## Pd (No. 225), γ-line for a rigid shift of 1/6[11-2] on the (111) plane
RPBE on r2SCAN geometries results
remark: not checked against measurements
unstable stacking fault energy γ_usf with relaxation only normal to the slip plane: 195 mJ/m²
γ-surface energy at the full slip vector, atoms relaxed only perpendicular to the slip plane: 128 mJ/m²